Simulation summary

According to DFT (r2SCAN), Cr₃MnGa₂ (P4/mmm, #123) has a density of 6.94 g/cm³, an energy above competing phases of 68 meV/atom, a cohesive energy of 3.29 eV/atom and a states at Fermi level of 0.45 per eV per atom.
At the DFT (r2SCAN) level, the (101) Hf₂Al surface (I4/mcm, #140) shows a work function of 3.76 eV.